First-principles data

| crystal | symmetry | functional | rigidity modulus [GPa] | elastic modulus [GPa] | lateral contraction ratio ν | density ρ [g/cm^3] | bulk modulus (K) [GPa] | universal anisotropy | lab value |
|---|---|---|---|---|---|---|---|---|---|
| Co5Sn7 | I4mm | r²SCAN | 65.5 | 161 | 0.23 | 8.80 | 97.4 | 0.21 | - |
| AlCuSe4Si | I-4 | r²SCAN | 26.6 | 67.0 | 0.26 | 4.43 | 45.2 | 1.1 | AlCuSe4Si (tetragonal): density 4.23 g/cm³ |
| ZrPdAgAl | F-43m | r²SCAN | 28.7 | 80.8 | 0.41 | 8.02 | 144 | 3.3 | - |
| C9H4FeN2O4 | P21/c | r²SCAN+rVV10 | 13.2 | 35.3 | 0.33 | 2.23 | 26.0 | 6.9 | - |